Cu2SbPS8 (space group C2); HSE06+D3(BJ); heat of formation: -0.12 eV/atom
VCo₃Se₄ (space group #215); hybrid DFT (HSE06); heat of formation: -0.10 eV/atom
CuGa3As2Se2 (space group P-4m2); DFT-PBEsol; heat of formation: -0.38 eV/atom
ScAlTa2O8 (space group Cmmm); AM05 (remark: doubtful: it includes the strain energy of another functional's geometry); heat of formation: -2.96 eV/atom
ZrGe (zirconium monogermanide) (space group #194); SevenNet-0 (machine-learned potential) (remark: doubtful: it relaxed to a cell whose proportions differ from the given one's by over 8%); heat of formation: -0.72 eV/atom
Mg3S2Se (space group Immm); r2SCAN-L; heat of formation: -1.52 eV/atom
Ru2CuAl (space group Pmmm); DFT (r2SCAN); heat of formation: -0.08 eV/atom
CaNbO3 (space group I4/mcm); DFT-PBEsol; heat of formation: -2.89 eV/atom
WTi2C2Si (space group P63/mmc); PET-OMat-S (machine-learned potential); heat of formation: -0.60 eV/atom
Ba2MgH6 (space group Fm-3m); hybrid DFT (HSE06); heat of formation: -0.50 eV/atom
Pb3GeSe4 (space group P4/mmm); MS-B86bl; heat of formation: -0.35 eV/atom
VNbN₂ (space group #25); PET-MAD-S 1.6 (machine-learned potential); heat of formation: -1.32 eV/atom
MgBeZn2S4 (space group R3m); PET-OMAD-S (machine-learned potential); heat of formation: -0.99 eV/atom
Zn₃PCl₃ (space group #6); hybrid DFT (HSE06); heat of formation: -0.95 eV/atom
Pd₂AuSbSn (space group #156); SCAN (remark: doubtful: it includes the strain energy of another functional's geometry); heat of formation: -0.30 eV/atom
Hg₄Zn₄Se₅S₃ (space group #1); DFT (r2SCAN); heat of formation: -0.56 eV/atom
BiAuTe₂ (space group #166); OFR2; heat of formation: -0.02 eV/atom
SrCdAsI (space group #166); r2SCAN+D3(BJ); heat of formation: -1.31 eV/atom
CaTi2O4-type magnesium aluminum oxide; DFT-PBEsol; heat of formation: -2.96 eV/atom; vs lab value: MgAl2O4 (cubic, Fd-3m): formation enthalpy -2312.9 kJ/mol (298 K)
CsLiTeBrCl₅ (space group #1); LAK (remark: doubtful: it includes the strain energy of another functional's geometry); heat of formation: -1.41 eV/atom
MgTlAsCl₆ (space group #149); rVV10+SOC; heat of formation: -1.31 eV/atom
PtIn₄ (space group #221); hybrid DFT (HSE06) (remark: doubtful: it includes the strain energy of another functional's geometry); heat of formation: -0.20 eV/atom
LiAgZnGeTe₄ (space group #82); hybrid DFT (HSE06); heat of formation: -0.43 eV/atom
RbPSe₃ (space group #71); PBEsol+D3(BJ) (remark: doubtful: it relaxed to a cell whose proportions differ from the given one's by over 8%); heat of formation: -0.48 eV/atom